Computed values

Crystal; Space group; Functional; Remark; Enthalpy of formation [eV/atom]
Y3FeIn5; P-62m; PBEsol; not the ground state; -0.41